DFT results

Q: What does DFT-r2SCAN give for Co5B16 in Pmma?
A: The bare plasma frequency ωpl is 2.39 eV, the vF,rms is 2.75 ×10⁵ m/s, the product of electrical resistivity ρ and carrier mean free path λ is 25.2 ×10⁻¹⁶ Ω m², the lowest free-carrier plasma energy is 2.15 eV, the ωp,max is 2.52 eV and the ρ × λ (best axis) is 23.6 ×10⁻¹⁶ Ω m².

Q: What does r²SCAN+rVV10 give for Cs2HgH2Br6 in C2/m?
A: The Cs 5p orbital occupancy per atom is 6.0, the barycentre of the filled part of the Cs 5p band referenced to the valence band edge Ev is -7.34 eV, the Hg 5d orbital occupancy per atom is 10, the barycentre of the filled part of the Hg 5d band referenced to the valence band edge Ev is -5.88 eV, the H 1s orbital occupancy per atom is 0.5 and the barycentre of the filled part of the H 1s band referenced to the valence band edge Ev is -6.12 eV.

Task: estimate the DFT-r2SCAN result for LaCuIn5 in P4/mmm.
Answer: lanthanum 5d density of states at the Fermi energy per eV per lanthanum atom 0.49, lanthanum 4f density of states at the Fermi energy per eV per lanthanum atom 0.16, copper 3d density of states at the Fermi energy per eV per copper atom 0.13, indium 5s density of states at the Fermi energy per eV per indium atom 0.10 and indium 5p density of states at the Fermi energy per eV per indium atom 0.32

Task: estimate the DFT-r2SCAN result for W2FePt in P4/mmm.
Answer: G-modulus 123 GPa, Young's modulus 320 GPa, Poisson ratio (ν) 0.30, ρ 17.6 g/cm^3, bulk modulus of elasticity 271 GPa and universal anisotropy index A^U 2.1

Task: estimate the DFT-r2SCAN result for Ni₅PtSc₆ in Cmmm.
Answer: elastic stiffness constant C44 52.0 GPa, elastic stiffness constant C55 52.6 GPa and elastic stiffness constant C66 44.6 GPa

Task: estimate the DFT-r2SCAN result for MgScSn₄ in I4/mcm.
Answer: density of states at the Fermi level 0.54 per eV per atom

Task: estimate the r²SCAN+rVV10 result for Br₉Sb₂ in P3̄m1 (remark: elastically unstable).
Answer: ρ 3.62 g/cm^3

Task: estimate the r²SCAN+rVV10 result for C₁₃H₂₂O₃ in P2₁.
Answer: electron effective mass along the b axis 17 m₀

Task: estimate the DFT-r2SCAN result for MgPdCuAl in F-43m.
Answer: mean atoms-in-molecules (AIM) basin volume for Mg 5.2 Å^3, mean atoms-in-molecules (AIM) basin volume for Pd 25.0 Å^3, mean atoms-in-molecules (AIM) basin volume for Cu 17.8 Å^3 and mean atoms-in-molecules (AIM) basin volume for Al 9.6 Å^3

Q: What does DFT-r2SCAN give for InRu₆Ta₅ in P2/m?
A: The interband contribution to ε2 at 3 eV is 28 and the interband contribution to ε2 at 5 eV is 15.

Q: What does DFT-r2SCAN give for EuFK₂O₁₀Si₄ in P2₁/m?
A: The formation energy relative to the convex hull is 0.0 meV/atom, the cohesion energy is 5.90 eV per atom and the ρ is 3.19 g/cm^3.

Task: estimate the DFT-r2SCAN result for Sr2PtRhN2 in Pmmm.
Answer: bare plasma frequency ωpl 5.02 eV, vF,rms 7.78 ×10⁵ m/s, product of electrical resistivity ρ and carrier mean free path λ 15.4 ×10⁻¹⁶ Ω m², lowest free-carrier plasma energy 1.13 eV, ωp,max 6.11 eV and ρ × λ (best axis) 10.4 ×10⁻¹⁶ Ω m²

Q: What does DFT-r2SCAN give for ZnGa2Al4 in P21/m?
A: The zinc 3d density of states at the Fermi energy per eV per zinc atom is 0.013, the gallium 4s density of states at the Fermi energy per eV per gallium atom is 0.086, the gallium 4p density of states at the Fermi energy per eV per gallium atom is 0.31 and the aluminum 3p density of states at the Fermi energy per eV per aluminum atom is 0.27.

Task: estimate the r²SCAN+rVV10 shifted to the HSE06 gap result for Ba2Ca2Sb2Se in I4/mmm.
Answer: calculated energy difference ΔE (absorption onset minus band gap) 0.11 eV, energy at which direct absorption first reaches 10 per micrometre 2.02 eV, coefficient of direct absorption for 589 nm light 14 per μm and ideal solar cell efficiency for a 0.5 μm thick absorber with direct absorption only 28.2 %

Q: What does DFT-r2SCAN give for Cu₄Zr₃ in I4/mmm?
A: The interband contribution to ε2 at 0.5 eV is 38, the interband contribution to ε2 at 0.75 eV is 24, the interband contribution to ε2 at 1 eV is 23, the interband contribution to ε2 at 1.25 eV is 25, the interband contribution to ε2 at 1.5 eV is 25 and the interband contribution to ε2 at 2 eV is 25.

Task: estimate the DFT-HSE06 result for Cd₄MgO₅ in I4/mmm.
Answer: calculated Eg (direct) 2.25 eV and calculated band gap in the presence of spin-orbit coupling 1.17 eV